Computed values

* wurtzite GaN in P63mc, P on N's site next to interstitial H, charge +1, Cs symmetry, local vibrational mode: the 2nd highest of 6 found about its light atoms, a bend or wag of H across its bond to N: HSE06 at r2SCAN's lattice (remark: the structure may be metastable in r2SCAN) harmonic frequency 1128 cm^-1
* silicon (Si), C_{i}–H_{i} center, charge 0, C1 symmetry, local vibrational mode: the 2nd highest of 7, a bend or wag of H across its bond to C: HSE06 at r2SCAN's lattice harmonic mode frequency ω (64-site supercell, Brillouin zone sampled at one point) 1099 cm^-1